Calculated properties

According to r2SCAN + T-matrix and Boltzmann transport, Au at the Hf position in monoclinic HfO2 (defect charge -3, off-center Au resembling an interstitial next to a vacancy, scattering by free carriers excluded, 1e20 defects per cm³, mean over crystal directions) (remark: this method missed its lab check on dopants that give free carriers; the defect's scattering is probably a little low; the host's anharmonic force constants fit less well than usual) has a κ_L (300 K, defect IFC perturbation only) of 8.17 W/(m K).

According to r2SCAN, S at the C position neighboring P at the Si position in 4H-SiC (P6_3mc) (ground-state configuration in each charge state) (remark: the pair may not be bound; not checked against measurements) has a relaxation volume in charge state +3 with the Fermi level at the valence band maximum of 8.2 Å3, a relaxation volume at charge +3, Fermi level at the bottom of the conduction band of 9.3 Å3, a biaxial strain coefficient of the formation energy ((001) plane, tensile strain positive) in charge state +3, Fermi energy at the valence-band maximum of -325 meV/%, a strain derivative of the defect formation energy for uniaxial stress along [100] (tensile strain positive), charge state +3, E_F at the VBM, minimum over defect orientations of -135 meV/% and a formation energy change per unit tensile strain under [100] uniaxial stress, highest value over orientations, q = +3, E_F at the valence band maximum of -120 meV/%.

At the r2SCAN+rVV10 level, a TDMAZ adsorbate on the otherwise clean Ti(0001) surface (molecular adsorption, coverage 0.84 nm⁻²) (remark: may include a change of the slab's magnetic state; the slab's magnetism is unchecked; the slab's magnetism is probably much exaggerated; at best metastable, as a reacted form is lower in r2SCAN+rVV10) shows a ΔΦ_ads of -1.07 eV and an absolute net spin population of the adsorbate from Hirshfeld analysis of 0.73 Bohr magnetons.

At the r2SCAN level, a Zn atom (neighbours O at 1.84, 1.85 and 1.99 Å; nearest metal Ga at 2.96 Å; 2.58 Å from the defect) at an O vacancy (charge +2; the missing O was bonded to 2 Ga and 1 Zn; nearest metals Zn at 2.6 Å, Ga at 2.9 Å, Ga at 3.0 Å, Zn at 3.1 Å and Zn at 3.2 Å) in amorphous phase of In-Ga-Zn-O with 1:1:2 cation stoichiometry (remark: such values missed their lab check; a learned potential made the glass; includes a lasting rearrangement of the glass) shows a C_Q(⁶⁷Zn) of 50.6 MHz and an asymmetry η_Q of the quadrupole coupling tensor of 0.64.

At the RPBE//rev-vdW-DF2 level, the reaction CpH* → (Cp)* + H* on Cu(111) shows a transition-state level on the energy profile, with the gas-phase reactant as zero of 1.40 eV.

According to a mean-field microkinetic model on RPBE//rev-vdW-DF2 (worse than guessing on published processes), thermal ALD of Mo5Si3 on Si-terminated Mo5Si3(110) from MoF5, then SiCl4, then H2 (doses: 10 Pa for 2 s then 100 Pa for 10 s then 100 Pa for 10 s, with 5 s purges) (remark: this model missed its lab check; growth from the precursor alone may be false; saturation is unsure, as dense layers rebuild the surface; no growth of Mo5Si3; that may be false, as this functional puts deposition too far uphill) has a net Mo atom uptake per ALD cycle at 100 °C of 0.00 atoms/nm², a net Si atom uptake per ALD cycle at 100 °C of -0.0066 atoms/nm², a net Mo atom uptake per ALD cycle at 200 °C of 0.00 atoms/nm², a net Si atom uptake per ALD cycle at 200 °C of 0.00 atoms/nm², a net Mo atom uptake per ALD cycle at 300 °C of 0.00 atoms/nm² and a net Si atom uptake per ALD cycle at 300 °C of -0.026 atoms/nm².

At the ωB97M-V//r2SCAN+rVV10 level, the reaction AsH3(g) + CH3* → AsH2* + CH4(g) (exchange with a surface group; the molecule's H atom bonds to the surface group's C atom, and the rest of the molecule stays on the surface) at a surface In atom on otherwise bare InAs(110) (H on an adjacent As, 1.57 nm² surface cell) (remark: not checked against measurements) shows an energy of adsorption before reaction, with negative values for bound states of -0.68 eV, a reaction energy from separated reactants to separated products of -1.10 eV, a reaction energy from separated reactants to adsorbed products, before desorption of -1.38 eV and a desorption energy of the gaseous product of 0.29 eV.

At the rev-vdW-DF2 level, an ordered monolayer of the silanetriol C11H27NO3Si (O-H* + R-Si(OH)3 → O-Si(OH)2R* + H2O, R = 11-aminoundecyl) on hydroxylated α-Al2O3(0001) (15.3 bridging OH/nm²) (remark: this kind of calculation missed its lab check; the silanes aren't cross-linked) shows a molecular surface concentration (3.41 or 5.11, whichever has the lower energy per molecule) of 3.41 molecules/nm².

At the r2SCAN level, a Zn atom (bonded to 4 O; 2.49 Å from the defect) at interstitial H (charge -1; as a hydroxyl; nearest metals Zn at 2.5 Å, Zn at 2.5 Å, Zn at 2.6 Å, Zn at 2.7 Å and In at 2.9 Å) in amorphous In-Zn mixed oxide with a molar In-to-Zn ratio of 1:5 (remark: such values missed their lab check; a learned potential made the glass; it may ionize in a larger cell; metals trap two of the electrons, and in HSE06 such forms are almost never as stable as charge +1; includes a lasting rearrangement of the glass) shows a C_Q(⁶⁷Zn) of -20.6 MHz and an asymmetry η_Q of the quadrupole coupling tensor of 0.81.

According to r2SCAN+rVV10, one Ne atom in vitreous Zr2Al2O7 (at one cell's bottleneck, in a ring of 4 Al, 2 Zr and 6 O atoms, centred 1.69 Å from the nearest atom of the undisturbed glass, closest contact Ne to O 2.23 Å, at the transition state) (remark: a learned potential made the glass; bonds of the glass change) has a Ne Bader charge of -0.07 e, a maximum host-atom displacement of 1.16 angstrom, a ΔE_strain of the amorphous host of 1.39 eV and a deformation energy E_def remaining after guest removal of 0.21 eV.

At the rev-vdW-DF2//r2SCAN+rVV10 level, the reaction P(SiH3)3(g) → P(SiH3)2* + SiH3* (dissociative adsorption) at the two atoms of one dimer (bare Si and bare Si) on 2×1-reconstructed Si(001) with all other surface sites terminated by Cl (cell area 2.36 nm²) (remark: r2SCAN+rVV10 missed its lab check on barriers) shows a transition-state energy above the adsorbed reactants of 0.30 eV, a TS energy relative to isolated reactants of -1.06 eV, an energy barrier in the reverse direction of 1.05 eV and an overall activation energy (maximum energy increase from any state to any later state) of 0.30 eV.

According to r2SCAN, WC (P-6m2) (WC-type structure, in biaxial tension in (10-10), equal strains in the plane, free along its normal) has a lowest normal-mode frequency of a small supercell at biaxial strain ε = 8% (centre-of-mass translations omitted, negative for an unstable mode) of 3.77 THz and a lowest normal-mode frequency of a small supercell at biaxial strain ε = 10% (centre-of-mass translations omitted, negative for an unstable mode) of 3.36 THz.

According to rev-vdW-DF2, the reaction Si3H8* → SiH3SiHSiH3* + H* on Si-terminated tetragonal WSi2(112) precovered with 14.5 F per nm² (1.24 nm² cell) (remark: the layer has a lower arrangement that the search missed; the surface itself rearranges; counts from the reactant's rearranged layer; the top may be too high, as its layer is in a higher form than the reactant's; may include a further rebuilding of the surface) has a Si-H bond length in the transition state (breaking bond) of 1.88 angstrom, an absolute value of the transition-state imaginary frequency, frozen slab of 592 cm⁻¹, a net Bader charge on the adsorbate in the activated complex of -0.02 e and a ZPE correction to the forward barrier of -0.04 eV.

At the harmonic transition-state theory on r2SCAN+rVV10//rev-vdW-DF2 level, the reaction NiH(tmeda)Cl* → Ni(tmeda)Cl* + H* on Al-terminated NiAl(100) (tmeda: tetramethylethylenediamine) (remark: the same calculation in rev-vdW-DF2 missed its lab check on barriers) shows a log10 of the forward rate constant in s⁻¹ at 200 °C of 7.3, a log10 of the forward rate constant in s⁻¹ at 300 °C of 8.4, a log10 of the forward rate constant in s⁻¹ at 400 °C of 9.2 and a log₁₀(k_−1/s⁻¹), reverse step, per site with θ = 1 for each reacting adsorbate, T = 300 °C of 9.7.

According to transition-state theory on r2SCAN+rVV10, F/Al(110) (single adatom) (remark: this method missed its lab check on barriers) has an adatom hop rate per path along the second-easiest diffusion direction at 25 °C of 920 s⁻¹, an adatom hop rate per path along the second-easiest diffusion direction at 100 °C of 69000 s⁻¹, an adatom hop rate per path along the second-easiest diffusion direction at 250 °C of 9.8e+06 s⁻¹ and an adatom hop rate per path along the second-easiest diffusion direction at 400 °C of 1.5e+08 s⁻¹.

At the TASK on r2SCAN geometries level, Si3Ge (space group P-4m2) in which Pb replaces 6.25% of the Ge atoms (7.5×10²⁰ cm⁻³) (ordered alloy supercell, periodic charge-neutral doping, pristine r2SCAN lattice constants, SOC not included) (remark: not checked against measurements) shows an rms electron–impurity matrix element times supercell volume at momentum transfer 0.57 Å⁻¹, 0.21 eV from the band edge of 26 eV Å³.

According to rev-vdW-DF2, atomic Cl on the Ni-terminated δ-Ni2Si(100) surface (b < a < c setting, Cl coverage 1.9 nm⁻², lowest-energy site) (remark: this method missed its lab check on pure metals; the clean slab may be magnetic) has a binding energy of Cl with respect to gaseous HCl less half a H2 molecule, negative if exothermic of -1.28 eV.

At the RPBE level, interfacial diffusion of Al at the Mo(110)/β-Si3N4(0001) coincidence interface (15:2 lattice match, 19.5° rotation, strains of 3.6% and 1.5% in Si3N4) (remark: the same calculation in r2SCAN missed its lab check; an idealized interface) shows an activation energy for migration of the Al–vacancy pair on Mo sites along [-111] of 2.61 eV, an activation energy for migration of the Al–vacancy pair on Mo sites along [1-12] of 2.61 eV, an Al interstitial(cy) migration barrier along [-111] of 2.74 eV and an Al interstitial(cy) migration barrier along [1-12] of 2.45 eV.

According to detailed balance with unit sticking on r2SCAN+rVV10//rev-vdW-DF2, CH3F adsorbed on Al/Cu-terminated θ-CuAl2(101) (remark: the same calculation in rev-vdW-DF2 missed its lab check on binding energies) has a log10(k_d/s⁻¹) for desorption at 200 °C of 12.0, a log10(k_d/s⁻¹) for desorption at 300 °C of 12.2 and a log10(k_d/s⁻¹) for desorption at 400 °C of 12.4.

At the LDA level, La,P co-doped antipolar orthorhombic Pbca Hf0.5Zr0.5O2 with 9.38% La and 9.38% P on the cation sites (fully relaxed, single Hf13Zr13La3P3O64 SQS) (remark: not checked against measurements) shows an E − E_mono of 21.1 meV per formula unit.

At the HSE06 on r2SCAN geometries level, H_O-doped cubic SrTiO3 (Pm-3m) at 2.08% O-site occupancy (1.0×10^21 cm^-3) (periodic dopants in the neutral charge state, lattice vectors of the r2SCAN-relaxed undoped host, spin-orbit effects omitted) (remark: not checked against measurements) shows a host-core-aligned shift of the valence band maximum (VBM) with doping of -0.071 eV, a spectral weight P_Km(k) of the valence band edge state of 94 %, a H contribution to the valence band maximum of 0.0 %, a conduction-band shift ΔE_c relative to the undoped crystal, aligned at the host cores of 0.053 eV, a spectral weight retained by the conduction band edge of 99 % and a H contribution to the conduction band minimum of 0.0 %.

According to r2SCAN, an O atom (bonded to 4 Zn; 2.94 Å from the defect) at an O vacancy (charge 0; the missing O was bonded to 4 Zn; nearest metals Zn at 1.5 Å, Zn at 1.5 Å, Zn at 1.9 Å, Zn at 2.4 Å and Zn at 3.4 Å) in amorphous Ga-Zn oxide (Ga:Zn = 1:5) (remark: such values missed their lab check; a learned potential made the glass) has a C_Q (e²qQ/h) of ¹⁷O of 1.80 MHz and an asymmetry η_Q of the quadrupole coupling tensor of 0.55.

According to r2SCAN, an O atom (bonded to 4 In; 3.88 Å from the defect) at an O vacancy (charge +2; the missing O was bonded to 2 In and 1 Ga; nearest metals Ga at 2.1 Å, In at 2.4 Å, In at 2.4 Å, Zn at 2.9 Å and In at 3.5 Å) in amorphous phase of In-Ga-Zn-O with 10:1:1 cation stoichiometry (remark: not checked against measurements; a learned potential made the glass; without the cell's charged background, about 0.2 eV higher per unit of positive charge; with the core hole its sign may differ) has an initial-state oxygen 1s core-electron binding energy minus its mean value in the film without defects of 0.30 eV and an O 1s binding energy shift in the initial-state approximation, relative to the same atom without the defect of 0.09 eV.

At the r2SCAN level, an Ir atom dissolved interstitially in amorphous La2Hf2O7 (charge state +1, averaged over the lowest-energy site in each cell) (remark: this method missed its lab check; a learned potential made the glass) shows a first-neighbour distance of the Ir atom of 2.04 angstrom.